DFT results

CaRh$_3$Sn$_2$ in P6mm, $\mathrm{Ta_{Ca}}$, on 1 of 6 sublattice sites by PET-OMat-S (machine-learned potential) -> substitution energy E$_{sub}$ 1.76 eV
In2GeSiO7 in Cm, Pb substituting for In, 1 in 6 by PBEsol -> substitution energy E$_{sub}$ 2.15 eV
ScIn$_2$GaN$_4$ in Cm, $\mathrm{Cd_{Sc}}$, on 1 of 4 sublattice sites by PBEsol -> substitution energy E$_{sub}$ 5.83 eV
hexagonal pentatitanium trisilicide, $\mathrm{W_{Ti}}$ (8-fold site), on 1 of 20 sublattice sites by PBEsol -> substitution energy E$_{sub}$ 0.56 eV
HfNi$_4$Al$_3$ in R$\bar{3}$m, $\mathrm{Ga_{Al}}$ (8-fold site), on 1 of 12 sublattice sites by HSE06 (remark: doubtful: it includes the strain energy of another functional's geometry) -> substitution energy E$_{sub}$ 0.58 eV
Nb$_2$Pd in Fmmm, $\mathrm{Ti_{Nb}}$, on 1 of 18 sublattice sites by r2SCAN+SOC (remark: doubtful: it includes the strain energy of another functional's geometry) -> substitution energy E$_{sub}$ -0.08 eV
TaPt$_2$Ni in Pmmn, $\mathrm{Ti_{Ta}}$, on 1 of 8 sublattice sites by HSE06 -> substitution energy E$_{sub}$ -0.24 eV
Sc$_{10}$In$_3$Te$_3$ in P$\bar{6}$2m, $\mathrm{Ga_{In}}$, on 1 of 6 sublattice sites by PBEsol -> substitution energy E$_{sub}$ -0.43 eV